(-111) C12H12BN8Tl surface [No. 2], N (out of C2N2H) termination above H (out of C2H), CH (out of CH2), C, H, H (out of CH2), 2 H, 2 C (out of C2H), C2NH (out of C2N2H) and N, from the bulk band edges | hybrid DFT (HSE06) | EA: 1.7 eV
(101) Bi2Y2O7 surface [No. 4], 3 O termination above Bi, BiO2, BiO, YO2, BiO, Y, YO2 and YO3, from the bulk band edges | DFT (r2SCAN) | EA: 4.2 eV
Nd3TaO7 [C2221], (011) surface, ending in O over O, O and 2 O, from the bulk band edges | hybrid DFT (HSE06) (remark: 4f levels left out) | EA: 1.8 eV
Na3La9O3(BO3)8 [P-62m], (10-12) surface, ending in O (out of O2B) over half a plane of O, LaO, OB (out of O2B) and NaLaO4B2, from the bulk band edges | DFT (r2SCAN) | EA: 1.0 eV
(001) BiSbS3 surface [No. 62], S termination above Sb, from the bulk band edges | hybrid DFT (HSE06) | EA: 4.2 eV
(131) CaSr5Te6 surface [No. 12], CaSr5Te6 termination above CaSr5Te6, from the bulk band edges | hybrid DFT (HSE06) | EA: 2.5 eV
(100) aragonite-type LaBO3 surface, BO3 termination above 2 La, from the bulk band edges | hybrid DFT (HSE06) | EA: 0.4 eV
(001) Zr3N4 surface [No. 62], N termination above N, Zr and Zr, from the bulk band edges | DFT (r2SCAN) | EA: 4.1 eV
(10-11) RhLa3O6 surface [No. 148], half a plane of Rh termination above 2 O, from the bulk band edges | DFT (r2SCAN) | EA: 2.8 eV
KErW2O8 [C2/c], (021) surface, ending in O (out of 3 O) over O, K, 2 O (out of 3 O) and W2O, from the bulk band edges | hybrid DFT (HSE06) (remark: 4f levels left out) | EA: 3.3 eV
(001) Nb4RbBr11 surface [No. 51], half a plane of Rb termination above Br, from the bulk band edges | r2SCAN+rVV10 | EA: 3.9 eV
CH5B9Br5Cs [P4/nmm], (101) surface, ending in H over H, from the bulk band edges | r2SCAN+rVV10 | EA: 2.6 eV
(11-20) TiCaTeO6 surface [No. 149], 2 O termination above O, from the bulk band edges | hybrid DFT (HSE06) | EA: 4.5 eV
(211) quadruple perovskite Al4Mn3YO12 surface, O termination above YAl (out of YMnAl2), O, O and O, from the bulk band edges | r2SCAN+U | EA: 3.5 eV
(010) FeCs5O4 surface [No. 14], Cs termination above Cs and Cs, from the bulk band edges | r2SCAN+U+rVV10 (remark: The ionisation energy lies outside the usual range, so it may be wrong) | EA: -0.5 eV
Cd2SnSiP4 [I-4], (101) surface, ending in half a plane of P over Cd, P and Sn, from the bulk band edges | DFT (r2SCAN) | EA: 3.4 eV
(10-10) Sc2H3P3O9 surface [No. 176], H termination above P, from the bulk band edges | hybrid DFT (HSE06) | EA: 1.5 eV
(110) Ti2Ba3O7 surface [No. 42], half a plane of O termination above BaO, half a plane of O and Ti, from the bulk band edges | DFT (r2SCAN) | EA: 2.7 eV
CuRhSnS4 [Imma], (011) surface, ending in Cu over 4 S, from the bulk band edges | hybrid DFT (HSE06) | EA: 5.2 eV
(10-2) MoSmO4F surface [No. 14], O termination above F and 2 O, from the bulk band edges | DFT (r2SCAN) (remark: 4f levels left out) | EA: 3.8 eV
(001) Nb2BaO6 surface [No. 20], half a plane of O termination above O, from the bulk band edges | DFT (r2SCAN) | EA: 4.0 eV
(10-11) hexagonal InFeO3 surface [No. 194], half a plane of In termination above 2 O, from the bulk band edges | hybrid DFT (HSE06) | EA: 3.0 eV
(111) Zn3P2S8 surface [No. 118], 4 S termination above 3 Zn, from the bulk band edges | hybrid DFT (HSE06) | EA: 3.3 eV
(001) KB5O7(OH)2·H2O surface [No. 14], H termination above O (out of B2O), O2H (out of O3H), half a plane of O, O (out of O3H), B, B (out of BO), 2 B and O, from the bulk band edges | r2SCAN+rVV10 | EA: 1.5 eV
(10-12) AgCuSr2As2 surface [No. 187], AgAs termination above 2 Sr, from the bulk band edges | hybrid DFT (HSE06) | EA: 2.5 eV
(010) HfMgBa2Se5 surface [No. 36], half a plane of Se termination above Mg, from the bulk band edges | hybrid DFT (HSE06) | EA: 4.9 eV
bowieite (Rh2S3), (100) face, S termination above Rh, from the bulk band edges | DFT (r2SCAN) | EA: 4.9 eV
(110) In2Te3 surface [No. 44], Te termination above In, from the bulk band edges | r2SCAN+rVV10 | EA: 4.7 eV
(10-1) WCoPb2O6 surface [No. 12], 2 O termination above O, from the bulk band edges | hybrid DFT (HSE06) | EA: 3.4 eV
(010) ordered MgTe0.75S0.25 surface [No. 31], Mg termination above Te, from the bulk band edges | r2SCAN+rVV10 | EA: 3.1 eV
(110) Zn2GeSiP4 surface [No. 82], ZnGeP2 termination above ZnSiP2, from the bulk band edges | DFT (r2SCAN) | EA: 4.1 eV
(111) pyrite-type FeSe2 surface, half a plane of Fe termination above Se, from the bulk band edges | hybrid DFT (HSE06) | EA: 4.9 eV